DFT results

MACE-MPA-0 (machine-learned potential) gives Pt3Ag2Cu in P-3m1 a lowest Γ-point phonon frequency excluding acoustic modes (imaginary reported as negative) of 30.92 cm-1.
DFT (r2SCAN) predicts that Ba3NiO4 in R-3c (-2.4% uniaxial strain along [11-20]) (remark: without LO-TO splitting) has a highest optical phonon frequency at Γ of 625 cm-1.
PET-OMAD-S (machine-learned potential) predicts that CaAl2La in Fm-3m has a lowest Γ-point phonon frequency excluding acoustic modes (imaginary reported as negative) of 159.4 cm-1.
DFT (PBEsol) gives NbIrCo in P6_3/mmc (at 4 GPa) an electronic DOS in a window of about ±0.2 eV centered on the Fermi energy of 0.758 states/eV per atom.
DFT (r2SCAN) gives MgZn3S3Se in P3m1 (on the lattice of CdZn3S3Se) an avg. NN distance rNN of 2.389 Å and a mean distance between the magnesium site and the 4 closest atoms of 2.449 Å.
DFT (PBEsol) predicts that CaAuSi3 in I4mm (on the lattice of CaCuSi3) has an electronic DOS in a window of about ±0.2 eV centered on the Fermi energy of 0.239 states/eV per atom, a Drude plasma energy ħω_p averaged over directions of 5.591 eV, an ab-plane unscreened plasma frequency of 6.459 eV, a direction-averaged ρλ of 15.37 10⁻¹⁶ Ω m² and an in-plane ρλ product of 11.90 10⁻¹⁶ Ω m².
DFT (LDA) gives Pd4Cu3 in R3 (remark: doubtful: it includes the strain energy of another functional's geometry) a formation energy from the elements of -0.04 eV atom⁻¹.
MACE-MPA-0 (machine-learned potential) predicts that Cu4SSeTe2 in P3m1 (remark: without LO-TO splitting) has a highest optical phonon frequency at Γ of 251 cm-1.